r2SCAN+U+rVV10 run on KCuPuCl6 (P-1) finished: m(Cu) = -0.25 Bohr magnetons, m(Pu) = 4.16 Bohr magnetons
r²SCAN run on Co-Ga compound Co₂Ga (Pnma) finished: m(Ga) = -0.04 Bohr magnetons
r2SCAN+U run on columbite CoNb₂O₆ finished: m(Co) = 2.61 Bohr magnetons
r2SCAN+U run on Ba4GdCo3O12 (Cm) finished: m(Gd) = 6.76 Bohr magnetons
r2SCAN+U run on sodium lithium plutonium bromide (NaLiPuBr₆) (P-31c) finished: m(Pu) = 4.03 Bohr magnetons, m(Br) = -0.04 Bohr magnetons
r2SCAN+U run on KNaPuBr6 (P-31c) finished: m(Pu) = 4.03 Bohr magnetons, m(Br) = -0.04 Bohr magnetons
r2SCAN+U run on barium iron rhodium oxide (Ba₂FeRhO₆) (Fm-3m) finished: m(Fe) = 3.92 Bohr magnetons, m(Rh) = 1.00 Bohr magnetons, m(O) = 0.25 Bohr magnetons
r²SCAN run on Co-Ga compound CoGa₄ (Im-3m) finished: m(Co) = 0.93 Bohr magnetons
r2SCAN+rVV10 run on rubidium silver iridium chloride (RbAg₂IrCl₈) (P-1) finished: m(Ag) = 0.24 Bohr magnetons, m(Ir) = 0.42 Bohr magnetons
r²SCAN run on vanadium nickel silicide (V₂Ni₃Si) (P6₃/mmc) finished: m(V) = 1.28 Bohr magnetons, m(Ni) = 0.40 Bohr magnetons, m(Si) = -0.06 Bohr magnetons
r2SCAN+rVV10 run on cesium rubidium uranium sulfide (Cs₃Rb₂US₆) (C2/m) finished: m(U) = -0.19 Bohr magnetons
r²SCAN run on calcium rhodium antimonide (Ca₄RhSb) (C2/c) finished: m(Rh) = 0.06 Bohr magnetons
r²SCAN run on manganese iron silicide (MnFe₄Si₃) (Amm2) finished: m(Mn) = 3.17 Bohr magnetons
r²SCAN run on Co-Rh-Zn compound CoRh₂Zn (P4/mmm) finished: m(Co) = 2.45 Bohr magnetons, m(Rh) = 0.76 Bohr magnetons
r²SCAN run on Ni-Pd-Al compound Ni₉PdAl₂ (P4/mmm) finished: m(Pd) = 0.23 Bohr magnetons, m(Al) = -0.03 Bohr magnetons
r²SCAN run on V-Cr-Ir compound V₃CrIr₄ (Cmmm) finished: m(Cr) = -2.23 Bohr magnetons